Computed values

Q: What does r²SCAN give for CoZnSb<sub>2</sub> (10-10) [P-3m1] (non-spin-polarized)?
A: The specific surface energy is 0.8 J/m^2.

Q: What does r²SCAN give for YWN<sub>2</sub> (111) [P-1]?
A: The specific surface energy is 1.3 J/m^2.

Task: estimate the GGA-PBEsol result for the (010) surface of SrZrO3 [Pnma].
Answer: specific surface energy 1.2 J/m^2

Task: estimate the r²SCAN result for ordered Sr<sub>0.75</sub>Ca<sub>0.25</sub>O (310) [Pm-3m].
Answer: specific surface energy 0.9 J/m^2

Task: estimate the r²SCAN result for YWN<sub>3</sub> (110) [C2/c] (remark: perhaps lowered by a distortion).
Answer: specific surface energy 1.4 J/m^2

Q: What does GGA-PBEsol give for the (011) surface of Zr3GaC [Cmcm]?
A: The specific surface energy is 1.9 J/m^2.

Q: What does r²SCAN give for Cd<sub>31</sub>RuSe<sub>32</sub> (-111) [P1]?
A: The specific surface energy is 0.5 J/m^2.

Q: What does GGA-PBEsol give for Sc<sub>2</sub>Ir<sub>3</sub>Al (111) [Cmmm]?
A: The specific surface energy is 2.3 J/m^2.

Q: What does GGA-PBEsol give for the (11-20) surface of La3Ir2 [R-3]?
A: The specific surface energy is 0.9 J/m^2.

Task: estimate the r²SCAN result for the (10-10) surface of ScGaO3 [P63cm].
Answer: specific surface energy 1.4 J/m^2

Q: What does r²SCAN give for Ba<sub>4</sub>ZnO (100) [Cmcm]?
A: The specific surface energy is 0.3 J/m^2.

Task: estimate the r²SCAN result for the (0001) surface of CsPrO2 [P63/mmc].
Answer: specific surface energy 0.4 J/m^2